DFT results

Task: estimate the r2SCAN+rVV10 result for a gain peak (mostly the scissor of NH2 bonded to Mo and N) in the infrared difference spectrum (after less before, reacting groups only, field normal to the surface, 20 cm-1 line width) of the step N2H4 → NHNH2* + H* (N2H4 dissociates at a bond to H) on bare molybdenum (110) substrate (cell covering 1.1 square nanometres) (remark: not checked against measurements; the product may have lower forms).
Answer: IR intensity increase ΔI per cell, as one line of the same peak height 21 km/mol

Task: estimate the LAK on r2SCAN geometries result for an O atom (bonded to 2 In and 1 Ga at 1.85 to 2.32 Å) in a-InGaO (In:Ga = 2:1) (undefected host, quenched structure no. 4) (remark: such values missed their lab check; a learned potential made the glass).
Answer: C_Q (e²qQ/h) of ¹⁷O 4.25 MHz